A substitutional Ge dopant paired with a substitutional Zn dopant in diamond cubic elemental silicon (Fd-3m) (charge 0, spin 1, about Cs symmetry, nucleus: Si with 1 Zn at 2.33 Å and 3 Si at 2.34 Å, 3.98 Å from the atom with the most spin) was studied in r2SCAN on HSE06 geometries (remark: the ground state is unsure; rough, as it's sensitive to the k-mesh; the isotropic part lacks core polarization), where its ²⁹Si isotropic hf coupling (Axx + Ayy + Azz)/3 equals 6.09 MHz and its axial component b of the ²⁹Si hyperfine tensor (A∥ = a + 2b) equals 0.72 MHz.
Within scalar-relativistic Hartree-Fock, the isolated neutral B–Hg diatomic system (lowest potential curve found, separated-atom asymptote set to zero) (remark: not checked against measurements) is found to have an interaction potential at an internuclear distance of 1.8 Å of 2.024 eV, an interaction potential at an internuclear distance of 2 Å of 0.883 eV and an interaction potential at an internuclear distance of 2.2 Å of 0.449 eV.
Within PBEsol on r2SCAN geometries, Al on Ru's site at the top of the slip by 1/3[1-100] on (0001) in Ru (P63/mmc) (remark: not checked against measurements; the reference site may not be converged) is found to have a segregation energy at the site closest to the fault plane (negative = bound) of -0.530 eV.
Within r2SCAN+rVV10, the reaction SnCl4(g) → SnCl3* + Cl* (dissociative adsorption; SnCl3 goes to the Ge atom and Cl to the Si atom) at the two atoms of one dimer (bare Si and bare Ge) on otherwise H-covered Si(001)-2×1 (2.36 nm² cell) (remark: this method missed its lab check on barriers; no saddle was found) is found to have an activation energy from the start of the reaction path of 0.00 eV.
Within CCSD(T)//PBE0-D3(BJ), the gas-phase reaction GaMe2Et → GaMe2 + Et (remark: not checked against measurements) is found to have a bond dissociation enthalpy at 298 K of 300.9 kJ mol⁻¹.
Within binary-encounter-Bethe (BEB) theory on Hartree-Fock orbitals with an ωB97M-V threshold, gaseous SeHBr (name: bromohydridoselenium) (remark: not checked against measurements) is found to have a maximum total electron-impact ionization cross section of 8.61 Å² and a peak position of the electron-impact ionization cross section of 60 eV.
H2 adsorbed on amorphous WO3 with 4.1 OH per nm² (a model of tungsten's native oxide), carrying the product of O-H* + MoO2Cl2 → O-MoO2Cl* + HCl (supercell area of 1.46 nm²) was studied in transition-state theory on HSE06-D3(BJ)//r2SCAN+rVV10 (remark: not checked against measurements; one patch of a glass that a learned potential made; the precursor's own reaction is doubtful), where its log10[k_des,mol (s⁻¹)] at 150 °C equals 12.3, its log10[k_des,mol (s⁻¹)] at 250 °C equals 12.2, its log10[k_des,mol (s⁻¹)] at 350 °C equals 12.1 and its log10[k_des,mol (s⁻¹)] at 450 °C equals 12.0.
the breakup of free CHFClBr⁻ (a cluster of weakly interacting fragments) into the CFClBr⁻ anion and neutral H was studied in ωB97M-V//ωB97X-D3(BJ) (remark: not checked against measurements), where its reaction energy for dissociation at 0 K equals 2.93 eV.
Within r2SCAN, scandium-doped tetragonal Hf₀.₅Zr₀.₅O₂ (space group P42/nmc) with Sc on 6.25% of its cation sites and compensating vacancies on 1.56% of its O sites (film constrained in plane to the (001) net of the polar phase, biaxially strained by -1%, own lowest-energy orientation, alloy modeled by one Hf₁₅Zr₁₅Sc₂O₆₃ SQS) (remark: not checked against measurements) is found to have a mean optical dielectric constant of 4.88.
Within PBE0-D3(BJ)/SMD//B3LYP-D4, SiGeSn cluster model Si(SiH₃)(SnH₃)(OH)-H undergoing Si-H oxidation by H₂O₂ in water (microsolvated by 3 additional waters, 1 mol/L etchant, concerted oxidation) (remark: this method missed its lab check) is found to have a G(reactant complex) − G(separated reactants) at 25 °C of 14.8 kJ mol⁻¹, an activation free energy ΔG‡ with respect to the isolated reactants for Si–H/O–O cleavage and Si–O/H–O formation with 3 H transferred at 25 °C of 123.4 kJ mol⁻¹ and a ΔGPC relative to isolated reactants (T = 25 °C) of -418.4 kJ mol⁻¹.
An In atom (bonded to 5 O; 3.95 Å from the defect) at an O vacancy holding one H (charge +1; as H on metal; the missing O was bonded to 3 In; nearest metals In at 2.1 Å, In at 2.3 Å, In at 3.1 Å, In at 3.7 Å and In at 3.9 Å) in amorphous In2O3 was studied in r2SCAN (remark: not checked against measurements; a learned potential made the glass; includes a lasting rearrangement of the glass; without the cell's charged background, about 0.2 eV higher per unit of positive charge; with the core hole its sign may differ), where its ΔEB(In 1s, initial state) with respect to the pristine-film In average equals 0.32 eV and its initial-state chemical shift of the In 1s XPS binding energy from the same atom's defect-free value equals 0.07 eV.
A Cl atom (in Cl3Hf; bonded to Hf, and to Zr of the surface; Cl-Hf 2.52 Å, Cl-surface Zr 2.73 Å) of the adsorbed product of the step HfCl4 → HfCl3* + Cl* on bare monoclinic ZrO2(-111) (coverage 0.75 per nm²) was studied in HSE06 ΔSCF on r2SCAN+rVV10 geometries (remark: not checked against measurements; the product may have lower forms), where its ΔBE(Cl 2p3/2) vs. Cl bonded to Hf in HfCl₄(g) equals -2.34 eV.